First-principles data

Calculations on a silicon–nitrogen defect pair (SiGa–NAs) in GaAs (gallium arsenide) (charge 0, spin 1/2, about Cs symmetry, nucleus: Ga with 4 As at 2.45 to 2.48 Å, 7.59 Å from the atom with the most spin, mean of 2 alike) with PBEsol on HSE06 geometries (remark: this charge is never the stable one; probably depends on the cell's size; rough, as it's sensitive to the k-mesh; the isotropic part lacks core polarization) yield a gallium-69 contact hyperfine constant of 144 MHz and a b(⁶⁹Ga) (axial hf term, A∥ = a + 2b) of 2.35 MHz.
Calculations on an O atom (bonded to 1 In, 1 Ga and 1 Zn; to 1 In, 1 Ga and 2 Zn without the defect; 3.68 Å from the defect) at interstitial H (charge +1; as a hydroxyl; nearest metals Ga at 2.5 Å, In at 2.6 Å, Ga at 2.6 Å, In at 2.7 Å and In at 2.8 Å) in non-crystalline In–Ga–Zn oxide with [In]:[Ga]:[Zn] = 3:2:1 with HSE06 on r²SCAN geometries (remark: such values missed their lab check; a learned potential made the glass) yield a nuclear quadrupole coupling constant C_Q of ¹⁷O of 4.60 MHz.
With HSE06 on r²SCAN geometries, we obtain for an In atom (bonded to 6 O at 2.12 to 2.34 Å) in amorphous In-Zn oxide (In:Zn = 2:1) (defect-free, quenched sample 7) (remark: such values missed their lab check, which had only other elements; a learned potential made the glass) a ¹¹⁵In quadrupolar coupling constant C_Q of 182 MHz.
Calculations on outward diffusion of P at the stepped Ir(211) surface (1.4 P atoms/nm², from its most stable site 2.15 to 4.3 Å deep to that up to 2.15 Å deep) with r²SCAN+rVV10 on rescaled rev-vdW-DF2 geometries (remark: not checked against measurements; metastable, as a structure with a displaced host atom lies over 1 eV lower; the saddle leads to a state with a displaced host atom; not the effective barrier, as the route passes a lower minimum that would trap the atom) yield an energy of the saddle point relative to the starting site, without zero-point energy of 0.08 eV.
With HISS, we obtain for a Ga vacancy near the interface of pseudomorphic Al0.5Ga0.5N on GaN(0001) (6.0 Å into the Al0.5Ga0.5N from interface 2, the N face, (000-1), of GaN against Al0.5Ga0.5N, at a site bonded to 4 N) (remark: one site in one model; the defect moves or rebonds away from this site; not converged with the cell's size; the same calculation in HSE06 missed its lab check) an Et − Ev (+4/+3), GaN of 0.26 eV.
Calculations on a nitrogen–iron defect pair (N(i)–Fe(Ga)) in GaN (gallium nitride) (total spin moment of 4 μB in the 0 charge state and 3 μB in the -1 charge state) with r2SCAN (remark: this method missed its lab check) yield a (0/−1) CTL above the VBM of 2.29 eV and a (0/−1) CTL below the CBM of 0.08 eV.
With PBEsol ΔSCF on r²SCAN+rVV10 geometries, we obtain for a surface Al atom (bonded to 3 O and 2 Cl; 1.9 Å below the adsorbate-free surface's top heavy atom) beside the adsorbed product of the step O-H* + Zr(NMe2)4 → O-Zr(NMe2)3* + HNMe2 on chlorinated alpha-Al2O3 (0001) with 5.1 terminal Cl per nm² plus 5.1 bridging OH per nm² (coverage 0.73 × 10¹⁴ cm⁻²) (remark: its lab check passed, but had no case like this; the product may have lower forms) a ΔEB(Al 2p3/2) relative to the substrate line of 0.10 eV.
Calculations on a single P adatom on the W(211) surface with PBEsol yield a nearest W neighbor distance at the minimum-energy binding site of 2.48 Å, a zad − z_top(clean) at the lowest-energy site of 1.00 Å, a Bader charge at the lowest-energy site of -0.79 e and an absolute value of the Hirshfeld-projected spin moment on the adatom, most stable site of 0.00 μ_B.
With LAK with a full core hole on r²SCAN geometries, we obtain for an O atom (of a hydroxyl; neighbours Zn at 2.06 Å (which has 4 O), Zn at 2.14 Å (5 O), Ga at 2.15 Å (5 O); H at 0.970 Å; 0.97 Å from the defect) at interstitial H (charge +1; as a hydroxyl; nearest metals Zn at 2.5 Å, Zn at 2.5 Å, Ga at 2.7 Å, Zn at 2.9 Å and Zn at 3.3 Å) in amorphous gallium-zinc oxide (1:5 Ga:Zn) (1 eV broadening, energies calibrated against the measured ZnO peak) (remark: not checked against measurements; a learned potential made the glass) a σ_peak (O K-edge absorption, 1st of 2 peaks) of 1.27 Mb and an O K-edge XAS intensity at the top of peak 2 of 2 (as a cross section) of 0.79 Mb.
With r²SCAN+rVV10 on rescaled r²SCAN geometries, we obtain for C migration by the interstitial mechanism in CoTi in Pm-3m (remark: not checked against measurements; run without spin, though r2SCAN and PBEsol would make the crystal ferromagnetic; the whole cell distorts at a saddle, so it may depend much on the cell's size; reaching this path from the most stable site may cost more) an Em (3D diffusion, without ZPE) of 1.26 eV and a 3D diffusion barrier with r2SCAN zero-point correction of 1.22 eV.
Calculations on a tellurium divacancy (VTe–VTe) in CdTe (cadmium telluride) (charge 0, atom: Cd with 1 Cd at 2.75 Å and 2 Te at 2.99 Å, part of the defect) with r²SCAN ΔSCF (remark: such values missed their lab check, which had only other elements) yield a Cd 3d core-level shift relative to the perfect crystal of -0.11 eV, an initial-state contribution to the Cd 3d core-level shift relative to the perfect crystal of -0.19 eV and a ΔEB(Cd 3d) due to final-state effects (vs. the pristine host) of 0.08 eV.
Calculations on amorphous Si2N2O with 1.7 NH2, 3.4 OH and 3.4 NH per nm², after replacing 3.4 OH per nm² by Br (lateral cell area of 1.18 nm²) with HSE06//r²SCAN+rVV10 (remark: one patch of a glass that a learned potential made; the starting surface has a lower form) yield a valence band maximum of the slab's upper half relative to vacuum of -6.82 eV and a LUMO energy of the top half of the slab with respect to the vacuum level of -1.03 eV.
Calculations on the gallium–vacancy pair (VNi–GaNi) in Ni (nickel) (most stable configuration on the diffusion path) with RPBE (remark: this method missed its lab check) yield an algebraically smallest eigenvalue of Pij, the elastic dipole tensor (positive if the crystal expands) of -2.3 eV, a P2, elastic dipole tensor eigenvalue with P1 ≤ P2 ≤ P3 (positive for expansion) of -1.5 eV and a maximum eigenvalue of the elastic dipole tensor Pij (positive = expansive) of -1.1 eV.
With PBEsol on HSE06 geometries, we obtain for iron substituting for silicon (FeSi) in zinc-blende SiGe (an ordered alloy, charge 0, spin 2, about C3v symmetry, nucleus: Ge with 3 Si at 2.38 to 2.41 Å and 1 Fe at 2.43 Å, 2.43 Å from the atom with the most spin, mean of 3 alike) (remark: not a gapped ground state in this method) a net spin within the atom's Voronoi cell of 0.093 electrons.
With r²SCAN+rVV10//rev-vdW-DF2, we obtain for Al(C2H5)Cp adsorbed on Al-terminated NiAl(100) (remark: the same calculation in rev-vdW-DF2 missed its lab check; an adsorbate's ring lies on the surface, and has nearly left its metal) a formation energy, ΔE_form, using solid Al, CH4 gas and H2 gas as references of 5.93 eV.
With ωB97M-V//ωB97X-D3(BJ), we obtain for gas-phase loss of an Cl atom from LaCl3(py), giving LaCl2(py) (py: pyridine) (remark: not checked against measurements) a BDE(0 K) of 5.05 eV.